First-principles data

formula; case; theory; remark; result
amorphous ternary oxide containing gallium and zinc in a mole ratio of 1 to 5; "O atom (bonded to 4 Zn; 3.66 Å from the defect) at an O vacancy (charge +2; the missing O was bonded to 1 Ga and 2 Zn; nearest metals Zn at 2.0 Å, Zn at 2.7 Å, Ga at 2.7 Å, Zn at 2.8 Å and Zn at 3.0 Å)"; LAK on r²SCAN geometries; "such values missed their lab check; a learned potential made the glass; includes a lasting rearrangement of the glass"; electric quadrupole coupling constant C_Q of the O-17 nucleus -1.33 MHz
gas-phase electron-impact dissociative ionization of Fe(CO)3·THF to Fe(CO)3⁺ + neutral THF, with 2 electrons outgoing; thf: tetrahydrofuran; ωB97M-V//ωB97X-D3(BJ); "not checked against measurements; far from the other functionals"; thermochemical onset at 0 K 7.63 eV